First-principles data

With HISS, we obtain for the hafnium-vacancy pair (Hf(Al)–V(N)) in wurtzite aluminum nitride (P6_3mc, no. 186) (net spin moment: 1 μB for charge +3, 0 μB for charge +2) (remark: the pair isn't bound at some charges; this method missed its lab check) a (2+/3+) level relative to the valence band maximum of 0.96 eV and a (2+/3+) level's depth below the conduction band minimum of 5.66 eV.
With HISS, we obtain for a tellurium-for-oxygen substitution in bixbyite indium oxide (Ia-3, no. 206) (net spin moment: 1 μB for charge +3, 0 μB for charge +2, metastable defect configuration for charge +2) (remark: it has rearranged away from the named sites; one charge is never the lowest (negative U); this method missed its lab check) a (2+/3+) level relative to the valence band maximum of 2.11 eV and a (2+/3+) level's depth below the conduction band minimum of 1.44 eV.